{"formula": "TaCu5Au4", "sg": "C2/m", "xc": "vdW-DF3-opt2", "remark": "doubtful: it includes the strain energy of another functional's geometry", "enthalpy of formation [eV per atom]": -0.01}
{"formula": "WTiS4", "sg": "Cm", "xc": "HSE06+D3(BJ)", "remark": "doubtful: it includes the strain energy of another functional's geometry", "enthalpy of formation [eV per atom]": -1.10}
{"formula": "orthorhombic ScMnGe", "sg": "Pnma, #62", "xc": "PET-OMat-S (machine-learned potential)", "enthalpy of formation [eV per atom]": -0.57}
{"formula": "trigonal MgBi₂O₆", "sg": "P3̄1m, #162", "xc": "PBEsol+D3", "enthalpy of formation [eV per atom]": -1.29}
{"formula": "chalcopyrite MgGeAs₂", "xc": "DFT (PBEsol)", "enthalpy of formation [eV per atom]": -0.23}
{"formula": "orthorhombic MgLaScO₄", "sg": "Aem2, #39", "xc": "DFT (PBEsol)", "enthalpy of formation [eV per atom]": -3.19}
{"formula": "Y2TiHf3Ir6", "sg": "Immm", "xc": "r2SCAN+SOC", "enthalpy of formation [eV per atom]": -0.87}
{"formula": "monoclinic In₈AsP₃Sb₄", "sg": "C2, #5", "xc": "PET-OMAD-S (machine-learned potential)", "enthalpy of formation [eV per atom]": -0.12}
{"formula": "orthorhombic Mg₂Cd₂ZnSe₅", "sg": "Imm2, #44", "xc": "PET-OMat-S (machine-learned potential)", "enthalpy of formation [eV per atom]": -0.88}
{"formula": "La5P4Sb", "sg": "Immm", "xc": "r2SCAN meta-GGA", "enthalpy of formation [eV per atom]": -1.74}
{"formula": "tetragonal Hf₅Ru₃", "sg": "P4/mmm, #123", "xc": "HSE06 hybrid DFT", "enthalpy of formation [eV per atom]": -0.69}
{"formula": "LuScGe2O7", "sg": "C2", "xc": "MS1", "remark": "doubtful: it includes the strain energy of another functional's geometry", "enthalpy of formation [eV per atom]": -2.71}
{"formula": "rhombohedral HgBe₄SSe₄", "sg": "R3m, #160", "xc": "PET-MAD-S 1.6 (machine-learned potential)", "enthalpy of formation [eV per atom]": -0.76}
{"formula": "hexagonal Ag₉InSn₂", "sg": "P6̄m2, #187", "xc": "DFT-LDA", "remark": "doubtful: it includes the strain energy of another functional's geometry", "enthalpy of formation [eV per atom]": 0.08}
{"formula": "orthorhombic K₂LiP", "sg": "Cmcm, #63", "xc": "HSE06 hybrid DFT", "enthalpy of formation [eV per atom]": -0.42}
{"formula": "trigonal BaWPO₆", "sg": "P312, #149", "xc": "WC", "remark": "doubtful: it includes the strain energy of another functional's geometry", "enthalpy of formation [eV per atom]": -2.31}
{"formula": "tetragonal Hf₃Au₅", "sg": "P4/mmm, #123", "xc": "DFT (PBEsol)", "enthalpy of formation [eV per atom]": -0.59}
{"formula": "HgInGa4S8", "sg": "P-42m", "xc": "PET-MAD-S 1.6 (machine-learned potential)", "remark": "doubtful: it relaxed to a cell whose proportions differ from the given one's by over 8%", "enthalpy of formation [eV per atom]": -0.72}
{"formula": "tetragonal Y₆Fe₄AgAu", "sg": "I4/mmm, #139", "xc": "MACE-MPA-0 (machine-learned potential)", "enthalpy of formation [eV per atom]": -0.07}
{"formula": "MgNi2Si3", "sg": "I4/mmm", "xc": "PET-OMat-S (machine-learned potential)", "enthalpy of formation [eV per atom]": -0.32}
{"formula": "monoclinic MgPbHg₆Se₈", "sg": "Pm, #6", "xc": "DFT (PBEsol)", "enthalpy of formation [eV per atom]": -0.31}
{"formula": "Ti3VCrN5", "sg": "R3m", "xc": "r2SCAN meta-GGA", "remark": "doubtful", "enthalpy of formation [eV per atom]": -1.59}
{"formula": "WV2S2Se4", "sg": "P3m1", "xc": "r2SCAN+D3(BJ)", "enthalpy of formation [eV per atom]": -0.86}
{"formula": "PbSi7C2", "sg": "Cm", "xc": "DFT-LDA", "remark": "doubtful: it includes the strain energy of another functional's geometry", "enthalpy of formation [eV per atom]": 0.36}
{"formula": "monoclinic MnCo₄Pd", "sg": "P2/m, #10", "xc": "DFT (PBEsol)", "enthalpy of formation [eV per atom]": 0.09}
{"formula": "tetragonal ordered PbTe₀.₅S₀.₅", "sg": "P4/mmm, #123", "xc": "MACE-MPA-0 (machine-learned potential)", "enthalpy of formation [eV per atom]": -0.41}
{"formula": "monoclinic Pd₄Te₃SeBr₈", "sg": "Cm, #8", "xc": "HSE06+D3(BJ)", "remark": "doubtful: it includes the strain energy of another functional's geometry", "enthalpy of formation [eV per atom]": -0.53}
{"formula": "HfPdP", "sg": "P-62m", "xc": "DFT-LDA", "remark": "doubtful: it includes the strain energy of another functional's geometry", "enthalpy of formation [eV per atom]": -1.07}
{"formula": "cubic NbFe₃", "sg": "Pm3̄m, #221", "xc": "MS-B86bl", "enthalpy of formation [eV per atom]": 0.03}
{"formula": "tetragonal BeAg₂GeO₄", "sg": "I4̄, #82", "xc": "DFT-LDA", "remark": "doubtful: it includes the strain energy of another functional's geometry", "enthalpy of formation [eV per atom]": -1.53}
{"formula": "orthorhombic MnCo₄MgAl₂", "sg": "Pmmm, #47", "xc": "PET-OMat-S (machine-learned potential)", "enthalpy of formation [eV per atom]": -0.27}
{"formula": "tetragonal Ni₂TaAl", "sg": "P4/mmm, #123", "xc": "RPA@r2SCAN", "enthalpy of formation [eV per atom]": -0.39}